First-principles data

DFT-PBE predicts that NaCuS (space group P4/nmm) has a volume of 17.1 Å³/atom.

DFT-r2SCAN gives SrAl2ThO6 (space group P4/mmm) a formation energy of -3.54 eV/atom.

DFT-r2SCAN gives ZnHfNb2N4 (space group Pnnm) a computed band gap of 0.09 eV.

r²SCAN+rVV10 gives double perovskite K2AgSbCl6 a formation energy of -1.46 eV/atom.

DFT-r2SCAN gives ordered Rb0.5K0.5Na2As (space group R-3m) a formation energy of -0.49 eV/atom.

DFT-r2SCAN predicts that NaAlSnO4 (space group P-6) has a computed band gap of 3.32 eV.

DFT-HSE06 gives perovskite ScCrO3 a computed band gap of 4.34 eV.

r²SCAN+U gives LiNi3O4 (space group I4132) (remark: the magnetic order is undecided) a largest atomic moment of 1.67 μB, a magnetisation of 0.17 T, a size of the spin polarisation at Fermi level of 100 % and a lead of parallel spins over the best other order of -14 meV per magnetic atom.

DFT-PBEsol predicts that Rb2Fe3U2O10 (space group P1) has a volume of 14.3 Å³/atom.

DFT-r2SCAN predicts that ilmenite-type MgMnO3 has a volume of 9.6 Å³/atom.

r²SCAN+rVV10 predicts that Si2N2H3Cl13 (space group P1) has a volume of 23.2 Å³/atom.

r²SCAN+rVV10 gives TlAl3Te5 (space group P21) a magnetic moment of 0.00 μB/atom.